Simulation summary

PtPdSr₂ (space group No. 225)
functional: r2SCAN
formation energy per atom: -0.68 eV per atom

Ir₇Mo (space group No. 225)
functional: r2SCAN
remark: metallic, and in good metals electrons carry most of the heat
electronic thermal conductivity from the Wiedemann–Franz law at 300 K: 93 W/(m·K)
Pugh's ratio B/G: 1.54
P-wave velocity VP: 5.74 km/s
transverse speed of sound: 3.38 km/s
average speed of sound: 3.75 km/s
characteristic Debye temperature Θ: 460 K
minimum phonon thermal conductivity: 1.2 W/(m·K)

RbTl2AsBr6 (space group R-3)
functional: r2SCAN+rVV10
principal component of the electric field gradient at the arsenic site: -0.36 ×10²¹ V/m²
η of the EFG at As: 0.00
magnitude of e²qQ/h at the As site: 2.71 MHz
highest pure quadrupole resonance frequency of arsenic: 1.35 MHz
principal component of the electric field gradient at the bromine site: 27.4 ×10²¹ V/m²
η of the EFG at Br: 0.20

AlIn₅ (space group No. 8)
functional: r2SCAN
worst-axis ρ0λ: 11.6 ×10⁻¹⁶ Ω m²

ZnAgSr₆ (space group No. 139)
functional: r2SCAN
modulus of elasticity in shear: 10.8 GPa
modulus of elasticity in tension: 27.0 GPa
Poisson's ratio ν: 0.24
crystallographic density Dx: 3.45 g cm⁻³
K: 17.6 GPa
universal anisotropy: 0.46

Sr2RhH5 (space group I4mm)
functional: r2SCAN
4d orbital population per Rh atom (occupied states): 8.5
centre of gravity of the occupied Rh 4d states with respect to the top of the valence band: -2.87 eV
1s orbital population per H atom (occupied states): 1.4
centre of gravity of the occupied H 1s states with respect to the top of the valence band: -4.58 eV

La5Mg3 (space group P4/mmm)
functional: r2SCAN
worst-axis ρ0λ: 58.0 ×10⁻¹⁶ Ω m²
transport spin polarization Pt: 26 %

D8m V₅Si₃
functional: r2SCAN
worst-axis ρ0λ: 17.1 ×10⁻¹⁶ Ω m²

Ta₂TiSe₆ (space group No. 12)
functional: r2SCAN+rVV10
D(EF): 0.45 per eV per atom

monoclinic WGd₂O₆
functional: r2SCAN
44 component of the elastic stiffness tensor in Voigt notation: 55.0 GPa
55 component of the elastic stiffness tensor in Voigt notation: 67.3 GPa
66 component of the elastic stiffness tensor in Voigt notation: 33.9 GPa
15 component of the elastic stiffness tensor in Voigt notation: 21.6 GPa
25 component of the elastic stiffness tensor in Voigt notation: 6.9 GPa
35 component of the elastic stiffness tensor in Voigt notation: 5.9 GPa

C₁₆H₁₂BrNO (space group No. 2)
functional: r2SCAN+rVV10
mean atoms-in-molecules (AIM) charge on C: 0.10 e
mean atoms-in-molecules (AIM) charge on H: 0.10 e
mean atoms-in-molecules (AIM) charge on O: -1.25 e
mean atoms-in-molecules (AIM) charge on N: -1.37 e
mean atoms-in-molecules (AIM) charge on Br: -0.10 e

orthorhombic AgNO₃
functional: r2SCAN
energy above hull (E_hull): 0.0 meV atom⁻¹
E_coh per atom: 3.54 eV per atom
crystallographic density Dx: 4.44 g cm⁻³
measured: density = 4.35 g/cm³ (298 K)

Ca6Zn5Si (space group Cmmm)
functional: r2SCAN
spectral extent of optical hyperbolicity: 0.00 eV
average imaginary part of the interband relative permittivity (800–2500 nm): 27

SnIn₃Zn₄Ba₂ (space group No. 115)
functional: r2SCAN
D(EF): 0.43 per eV per atom

Zn₂BiCsBr₈ (space group No. 148)
functional: r2SCAN+rVV10
m* of holes parallel to the (001) plane: 4.4 mₑ
hole mass parallel to the c-axis: 45 mₑ

GaTaO4 (space group Cmmm)
functional: r2SCAN
44 component of the elastic stiffness tensor in Voigt notation: 113 GPa
55 component of the elastic stiffness tensor in Voigt notation: 102 GPa
66 component of the elastic stiffness tensor in Voigt notation: 47.9 GPa

CaPd6Cu6 (space group Immm)
functional: r2SCAN
principal component of the electric field gradient at the calcium site: 0.76 ×10²¹ V/m²
η of the EFG at Ca: 0.21
magnitude of e²qQ/h at the Ca site: 0.753 MHz
highest pure quadrupole resonance frequency of calcium: 0.161 MHz

Cr₂SrO₇ (space group No. 137)
functional: r2SCAN
crystallographic density Dx: 3.38 g cm⁻³

Rb3Pb2CeSe6 (space group C2/m)
functional: r2SCAN+rVV10
mean atoms-in-molecules (AIM) charge on Rb: 0.79 e
mean atoms-in-molecules (AIM) charge on Pb: 0.99 e
mean atoms-in-molecules (AIM) charge on Ce: 1.86 e
mean atoms-in-molecules (AIM) charge on Se: -1.03 e

Ir₃Ca₃Si₈ (space group No. 216)
functional: r2SCAN
net spin moment: 0.03 μB per atom

Rb2SiS3 (space group C2/m)
functional: r2SCAN+rVV10
44 component of the elastic stiffness tensor in Voigt notation: 6.0 GPa
55 component of the elastic stiffness tensor in Voigt notation: 13.4 GPa
66 component of the elastic stiffness tensor in Voigt notation: 3.7 GPa
15 component of the elastic stiffness tensor in Voigt notation: 7.1 GPa
25 component of the elastic stiffness tensor in Voigt notation: -0.1 GPa
35 component of the elastic stiffness tensor in Voigt notation: -0.3 GPa

Ag₃CuHf₂ (space group No. 99)
functional: r2SCAN
imaginary part of the dielectric constant due to interband transitions at 3 eV: 11
imaginary part of the dielectric constant due to interband transitions at 5 eV: 10

RbKNpF6 (space group P-31c)
functional: r2SCAN
dNN(Np–F): 2.17 angstrom
dNN(K–F): 2.66 angstrom
dNN(Rb–F): 2.84 angstrom

RhNi₂Fe (space group No. 119)
functional: r2SCAN
formation energy per atom: -0.09 eV per atom